First-principles data

With PBE0-D3(BJ)//ωB97X-D3(BJ), we obtain for gaseous ZnEt(NMe2) (name: (dimethylamido)(ethyl)zinc) (remark: not checked against measurements; the ion is at best metastable) an adiabatic electron affinity of -0.21 eV and an anion vertical detachment energy of 0.67 eV. Calculations on lone iridium atom on a free-standing one-layer 1H-MoS2 membrane with one missing S atom in the top face with r2SCAN+rVV10 (remark: not checked against measurements) yield a barrier to pass through the sheet from where it lands (from above) of 4.27 eV and a barrier to pass through the sheet from where it lands (from below) of 2.14 eV. Calculations on the reaction SbH3(g) → SbH2* + H* (dissociative adsorption) at neighbouring atoms of two dimers in one row (bare Ge and bare Ge) on bare Ge(001)-2×1 surface (surface supercell of 2.56 nm²) with transition-state theory on rev-vdW-DF2//r2SCAN+rVV10 (remark: r2SCAN+rVV10 missed its lab check on barriers; a barrierless path may exist) yield a log10 of the rate of crossing the barrier in s⁻¹ (from the gas at 1 Torr, per free site, 300 °C) of 4.3, a log10 of the rate of crossing the barrier in s⁻¹ (from the gas at 1 Torr, per free site, 400 °C) of 4.0, a log10 of the rate of crossing the barrier in s⁻¹ (from the gas at 1 Torr, per free site, 500 °C) of 3.8, a log10 of the rate constant of crossing the barrier in s⁻¹ (from the adsorbed state, 300 °C) of 9.7, a log10 of the rate constant of crossing the barrier in s⁻¹ (from the adsorbed state, 400 °C) of 10.1 and a log10 of the rate constant of crossing the barrier in s⁻¹ (from the adsorbed state, 500 °C) of 10.3. Calculations on migration of the Li interstitial in m-ZrO2 (path: the lowest for long-range travel within one plane, charge +1) with hybrid DFT (HSE06) (remark: a rival form or path lies close; not checked against measurements) yield a lowest principal value of the saddle's elastic dipole less the ground state's orientation average (positive if it expands the crystal) of -4.7 eV, a middle principal value of the saddle's elastic dipole less the ground state's orientation average (positive if it expands the crystal) of 6.9 eV and a highest principal value of the saddle's elastic dipole less the ground state's orientation average (positive if it expands the crystal) of 10.5 eV. With RPBE//rev-vdW-DF2, we obtain for the bond scission of adsorbed Ir(CH2CHCH2)3 that gives Ir(CH2CHCH2)2(CH2CCH2)* and H* on iridium (111) (remark: the reactant is unbound in this method, so this means little) an activation barrier from the adsorbed reactant of 0.38 eV. Calculations on the gas-phase dissociative electron attachment e⁻ + Ta(O)H → TaO⁻ + H with PBE0-D3(BJ)//ωB97X-D3(BJ) (remark: not checked against measurements; a ground state's spin is unsure) yield a thermochemical threshold energy at 0 K of 1.71 eV. Calculations on Zr5RuSb3 (space group P63/mcm) (r2SCAN lattice parameters and atomic positions) with LAK yield a ballistic conductance per area (across the (0001) plane) of 0.454 ×10¹⁵ S/m², a ballistic conductance per area (across the (10-10) plane) of 0.313 ×10¹⁵ S/m², a ballistic conductance per area (across the (11-20) plane) of 0.315 ×10¹⁵ S/m² and a ballistic conductance per area (across the (10-11) plane) of 0.410 ×10¹⁵ S/m². With LAK on r2SCAN geometries, we obtain for 3C-SiC (F-43m) with Ge on 3.7% of the C sites (1.8×10²¹ cm⁻³) (periodic array of neutral dopants, at the undoped r2SCAN lattice, no spin-orbit coupling) (remark: not checked against measurements) a dopant scattering potential for electrons (rms matrix element times cell volume, between states 0.96 Å⁻¹ apart and 0.89 eV from the band edge) of 64 eV Å³. With harmonic transition-state theory on rev-vdW-DF2, we obtain for the reaction MoO2F2* + Zn* → MoO2F* + ZnF* on Mo(110) (remark: this method missed its lab check on barriers; the saddle is only one stage's, and another may be higher; a lower path, on which other bonds change too, may exist; the barrier may be too low, as DFT didn't follow the whole path; DFT didn't follow the whole path) a log10 of the forward rate constant in s⁻¹ (200 °C, per site at unit coverages) of 4.1, a log10 of the forward rate constant in s⁻¹ (300 °C, per site at unit coverages) of 5.8, a log10 of the forward rate constant in s⁻¹ (400 °C, per site at unit coverages) of 7.0 and a log10 of the backward rate constant in s⁻¹ (300 °C, per site at unit coverages) of 5.3. Calculations on the reaction Ru(CH3NC(CH2)NCH3)(Me-amd)(CO)2* → Ru(Me-amd)(CO)2* + CH3NC(CH2)NCH3* on Ru(10-11) (Me-amd: N,N'-dimethylacetamidinate) with rev-vdW-DF2 (remark: this method missed its lab check) yield an activation barrier from the adsorbed reactant of 0.72 eV. Calculations on V_O near an interface of HfO2/SiO2/Si(001) (1.1 Å into the amorphous HfO2 from interface 2, the first interface of SiO2 with HfO2, at a site bonded to 3 Hf, Fermi level at the VBM of Si, against O2 molecules) with HISS (remark: one site in one model; not checked against measurements) yield a formation energy (charge +1) of 5.95 eV and a formation energy (charge 0) of 7.07 eV. Calculations on the 180° domain wall on (10-10) in wurtzite GaN (the zigzag inversion boundary IDB*, at +5% biaxial strain across the polar axis) with LDA on r2SCAN+rVV10 geometries (remark: not checked against measurements) yield a wall energy of 253.5 mJ/m² and a barrier for the whole wall to move one step of 391.4 mJ/m². With PBE0-D3(BJ)//ωB97X-D3(BJ), we obtain for the appearance of O⁺ from gaseous TaO(OH) under electron impact (co-products: Ta(OH) + 2 e⁻) (remark: not checked against measurements) a thermochemical threshold energy at 0 K of 21.93 eV. Calculations on a surface Si atom (bonded to 3 O, and to Si of the adsorbate; 1.5 Å below the adsorbate-free surface's top heavy atom) beside reacted SiF2 (inserted into a surface Si-O bond) on amorphous SiO2 with 4.1 OH per nm² (coverage 0.69 per nm²) with HSE06 ΔSCF on r2SCAN+rVV10 geometries (remark: its lab check passed, but had no case like this; one small patch, and a learned potential made the glass; the surface is metastable, as it has a lower form; other products may be lower) yield a core-level Si 2p3/2 binding energy (from the vacuum level of the adsorbate-free surface, calibrated to one measured line) of 108.08 eV and a core-level Si 2p3/2 binding-energy shift (relative to the substrate's own line) of -0.84 eV. Calculations on dissociative electron ionisation of isolated B(OH)3 (products: B(OH)2, OH⁺, 2 e⁻) with r2SCAN-D4//ωB97X-D3(BJ) (remark: not checked against measurements) yield a thermochemical threshold energy at 0 K of 19.02 eV. With ωB97M-V//r2SCAN+rVV10, we obtain for the reaction C3H7Cl2Si* + H* → C3H8 + Cl2Si* at a full inhibitor layer of trichloro(propyl)silane (bound by Si(nPr)Cl3 + H* → SiC3H7Cl2* + HCl; 2.7 per nm²) on amorphous Al2O3 with 7.2 OH per nm² (1.11 nm² cell) (remark: r2SCAN+rVV10 missed its lab check on layers' densities and losses; one patch of a glass that a learned potential made; the slab has a lower form) a reaction energy (to the adsorbed products) of 2.37 eV, a reaction energy (to the separated products) of 2.42 eV and a desorption energy of the gaseous product of 0.05 eV.